Simulation summary

Q: What does PET-MAD-S 1.6 (machine-learned potential) give for BaBiCuSe$_3$ (space group P2$_1$/m, #11)?
A: The lowest Γ-point phonon frequency excluding acoustic modes (imaginary reported as negative) is 36.57 1/cm.

Task: estimate the DFT-PBEsol result for ordered Mg$_{0.5}$Cd$_{0.5}$Se$_{0.5}$Te$_{0.5}$ (space group R3m, #160).
Answer: lowest Γ-point phonon frequency excluding acoustic modes (imaginary reported as negative) 38.33 1/cm

Task: estimate the r2SCAN+D3(BJ) result for CLi$_2$S$_3$ (space group P2$_1$/m, #11).
Answer: lowest Γ-point phonon frequency excluding acoustic modes (imaginary reported as negative) 53.35 1/cm

Q: What does DFT-HSE06 give for AlBGa$_2$P$_4$ (space group P3m1, #156)?
A: The lowest Γ-point phonon frequency excluding acoustic modes (imaginary reported as negative) is 73.24 1/cm.

Q: What does DFT-PBEsol give for B$_7$N$_6$Sb (space group R3m, #160)?
A: The lowest Γ-point phonon frequency excluding acoustic modes (imaginary reported as negative) is 43.48 1/cm.

Q: What does DFT-PBEsol give for Cu2GeS2Se (space group Imm2) (-1% biaxial strain in the (001) plane)?
A: The lowest Γ-point phonon frequency excluding acoustic modes (imaginary reported as negative) is 67.72 1/cm.

Q: What does DFT-PBEsol give for B$_2$O$_6$PtSr (space group R$\bar{3}$, #148) (+3% equibiaxial strain in (11$\bar{2}$0))?
A: The lowest Γ-point phonon frequency excluding acoustic modes (imaginary reported as negative) is 101.2 1/cm, the relative permittivity ε$_r$ (electronic contribution, averaged over directions) is 4.519 and the zero-frequency electronic refractive index (directional average) is 2.126.

Q: What does DFT-r2SCAN give for ordered In$_{0.2}$Ga$_{0.6}$Al$_{0.2}$N (space group R3m, #160)?
A: The lowest Γ-point phonon frequency excluding acoustic modes (imaginary reported as negative) is 68.97 1/cm.

Task: estimate the DFT-HSE06 result for AlMg$_3$Sc$_3$Zn$_2$ (space group P$\bar{6}$2m, #189).
Answer: lowest Γ-point phonon frequency excluding acoustic modes (imaginary reported as negative) 96.26 1/cm

Task: estimate the DFT-PBEsol result for Au$_5$Fe (space group Cmmm, #65).
Answer: lowest Γ-point phonon frequency excluding acoustic modes (imaginary reported as negative) 59.08 1/cm

Task: estimate the DFT-r2SCAN result for AlGaHgSc (space group Pmmm, #47).
Answer: lowest Γ-point phonon frequency excluding acoustic modes (imaginary reported as negative) 83.53 1/cm

Q: What does DFT-PBEsol give for ordered Hg$_{0.2}$Zn$_{0.8}$S (space group I$\bar{4}$, #82) (+0.8% equibiaxial strain in (001))?
A: The lowest Γ-point phonon frequency excluding acoustic modes (imaginary reported as negative) is 56.54 1/cm, the relative permittivity ε$_r$ (electronic contribution, averaged over directions) is 6.781 and the zero-frequency electronic refractive index (directional average) is 2.604.